Simulation summary

crystal, case, theory, E(ε) − E(0) [meV per atom], mean in-plane stress σ∥ (positive = tensile) [GPa]
V₂GaC MAX phase, +3% (0001) biaxial strain, SevenNet-0 (machine-learned potential), 12.81, 5.394